DFT results

DFT (PBE) predicts that a (1 0 0)-oriented CGe4Si5 surface [Imm2] (slab thickness = 3.7 Å) (remark: doubtful: it includes the strain energy of another functional's geometry) has a specific surface energy of 0.8 J/m². DFT (PBE) gives a substitutional vanadium impurity at the hafnium site (site 1 of 6) in CHf2N [Pm] (doped with 8.33% vanadium) an electronic density of states near the Fermi level (within about 0.4 eV) of 0.281 states/eV per atom. DFT (r2SCAN) predicts that a (1 0 0)-oriented Cu2Sb2Sr surface [P4/nmm] (slab thickness = 6.8 Å) has an average nearest-neighbor distance ⟨d_NN⟩ of 2.752 Å, a separation of the film's two opposite outermost atomic planes of 4.949 Å and a shortest interatomic distance of 2.553 Å. In the lab, Sb2Se3 (Pnma) shows an electron affinity of 4.15 eV. DFT (LDA) gives a nanosheet of rhombohedral Sb2Se3 (number of layers: 1) a conduction band minimum below the vacuum level of 4.9 eV. AM05 predicts that a neutral carbon monovacancy (VC) in CHfNTi [R3m] (supercell size: 28 atoms) has an electronic density of states near the Fermi level (within about 0.4 eV) of 0.311 states/eV per atom. DFT (PBEsol) predicts that a (1 1 0)-oriented Cu3Zn surface [Pmmm] (slab thickness = 6.3 Å) (remark: doubtful) has an electronic density of states near the Fermi level (within about 0.2 eV) of 0.296 states/eV per atom. DFT (PBEsol) gives a (0 1 0)-oriented NbO4Ti surface [Cmmm] (slab thickness = 6.8 Å) an average nearest-neighbor distance ⟨d_NN⟩ of 1.909 Å, a separation of the film's two opposite outermost atomic planes of 6.211 Å and a shortest interatomic distance of 1.857 Å. rSCAN predicts that AlGaIn2Te4 [P3m1] (remark: doubtful: it includes the strain energy of another functional's geometry) has a ΔE_mix vs. P-6m2 InGaTe2 and P-6m2 InAlTe2 of -2.924 meV/atom. As measured, LiNbO3 (R3c) has an electron affinity of 1.5 eV. DFT (PBEsol) gives a (0001)-oriented ilmenite LiNbO3 surface (slab thickness = 4.7 Å) a conduction band minimum below the vacuum level of 2.6 eV. PBE+D3(BJ) predicts that a (0001)-oriented α-quartz GeO2 surface [P3_221] (slab thickness = 5.7 Å) has an ionisation energy of 8.2 eV. PBE+D3(BJ) predicts that a nanosheet of HfSSe [P3m1] (3-layer slab) has a cleavage energy E_cl of 0.4 J/m². DFT (PBEsol) predicts that a thin film exposing the (001) face of Al4Cu (approximately 12 Å thick, {311} in cubic notation, with tin replacing the outermost aluminum) (remark: doubtful) has an electronic density of states near the Fermi level (within about 0.2 eV) of 0.303 states/eV per atom.